triclinic Zn4GaAl5Se12 [P1]
functional: r2SCAN+rVV10
heat of formation: -0.88 eV/atom

ThPa3V5Si3O28 [P1]
functional: r2SCAN meta-GGA
average volume per atom: 18.8 Å3/atom

orthorhombic FeCo2Si3 [Pnma]
functional: r2SCAN meta-GGA
heat of formation: -0.33 eV/atom

monoclinic BiInO4 [P2/c], element: O
functional: r2SCAN meta-GGA
O vacancy formation energy E_vac at the surface: 0.33 eV

monoclinic Cs2NaTaTe4 [C2/c]
functional: HSE06 hybrid DFT
calculated minimum direct band gap: 2.23 eV

CrMoN2 [P63/mmc]
functional: HSE06 hybrid DFT
calculated band gap: 0.00 eV

cubic Rh2ZnTe [Fm-3m]
functional: r2SCAN+rVV10
heat of formation: -0.15 eV/atom

monoclinic LiAgInAlO4 [P21/m], (0 0 1)-oriented surface
functional: r2SCAN meta-GGA
IP: 3.20 eV

InGaTe3 [Cc]
functional: r2SCAN+rVV10
average volume per atom: 33.7 Å3/atom

tetragonal inverse spinel Mg2SnO4
functional: r2SCAN+rVV10
E_ST (hole): 0.72 eV
self-trapped hole level depth: 1.98 eV

monoclinic CoRhGe2 [P21/m]
functional: r2SCAN meta-GGA
heat of formation: -0.31 eV/atom

rhombohedral Zr6ON6 [R3m]
functional: r2SCAN meta-GGA
shear modulus: 126 GPa
Young's modulus E: 321 GPa

tetragonal YBi2Cu2O4 [I4/mmm]
functional: r2SCAN+rVV10
net magnetic moment μ: 0.00 μB/atom

Ag3Al5S9 [Cc]
functional: DD-r2SCANH with spin-orbit coupling
DD-r2SCANH minimum direct gap minus fundamental gap: 0.12 eV

monoclinic Al7O9 [P21/m]
functional: r2SCAN meta-GGA
average volume per atom: 10.5 Å3/atom

orthorhombic Li2FeTiO4 [Imma]
functional: r2SCAN+U
crystal density: 4.04 g/cm^3
signed distance to the hull of all other phases (positive above): 55 meV per atom

rhombohedral PdTiF6 [R-3]
functional: r2SCAN meta-GGA
average volume per atom: 13.5 Å3/atom

monoclinic GdAg9Au17 [Cm]
functional: r2SCAN meta-GGA
average volume per atom: 17.8 Å3/atom

orthorhombic La2MgTe3Se [Pnma]
functional: HSE06 hybrid DFT
calculated band gap: 2.57 eV

hexagonal TlZr4Te5 [P-6m2]
functional: r2SCAN meta-GGA
surface energy weighted by Wulff facet area fractions: 0.39 J m⁻²
proportion of the equilibrium particle surface occupied by the dominant facet type: 66 %
flatness of the Wulff polyhedron: 3.92
elongation of the equilibrium crystal shape: 1
Wadell sphericity of the Wulff polyhedron: 0.68
5 nm particle formation energy: -0.826 eV/atom

tetragonal ThSi [I41/amd], (1 1 4)-oriented surface
functional: r2SCAN+rVV10
surface energy γ: 1.41 J m⁻²

orthorhombic OsSeS [Pmn21]
functional: the study of doping limits (r2SCAN, against HSE06's band edges)
E_C − E_F at the n-type doping limit: -0.78 eV
p-type Fermi-level pinning energy above the valence-band maximum: -0.54 eV

orthorhombic YSc2Rh [Pnma]
functional: r2SCAN meta-GGA
crystal density: 5.03 g/cm^3
signed distance to the hull of all other phases (positive above): 23 meV per atom
atomization energy per atom: 4.93 eV/atom
density of states at the Fermi level: 0.93 per eV per atom

tetragonal Ba4Zr3TiO12 [I4mm]
functional: r2SCAN meta-GGA
ε_elec from r2SCAN: 4.77